Compound  Theory  Remark  Result
O$_{2}$_i molecule in a-In-Ga-Zn-O at an In:Ga:Zn atomic ratio of 5:1:3  r2SCAN  a learned potential made the glass; not checked against measurements, and a related check on crystals missed  standard deviation over sites beside voids of the transition level (0/-1) 0.31 eV; standard deviation over sites beside voids of the transition level (-1/-2) 0.24 eV
molecular O$_{2}$ interstitial defect in amorphous InGaO (In/Ga = 2/1)  HISS  a learned potential made the glass; not checked against measurements, and a related check on crystals missed  standard deviation over sites beside voids of the transition level (0/-2) 0.43 eV; standard deviation over sites beside voids of the transition level (0/-1) 0.55 eV; standard deviation over sites beside voids of the transition level (-1/-2) 0.51 eV
(O$_{2}$)_i in a-InGaZnO$_{4}$  HISS  a learned potential made the glass; not checked against measurements, and a related check on crystals missed  standard deviation over sites beside voids of the transition level (0/-2) 0.20 eV; standard deviation over sites beside voids of the transition level (0/-1) 0.41 eV; standard deviation over sites beside voids of the transition level (-1/-2) 0.19 eV
O$_{2}$_i molecule in a-In-Ga-Zn-O at an In:Ga:Zn atomic ratio of 1:2:1  HSE06 (relaxed in HSE06)  a learned potential made the glass; not checked against measurements, and a related check on crystals missed  standard deviation over sites beside voids of the transition level (0/-2) 0.19 eV; standard deviation over sites beside voids of the transition level (0/-1) 0.27 eV; standard deviation over sites beside voids of the transition level (-1/-2) 0.24 eV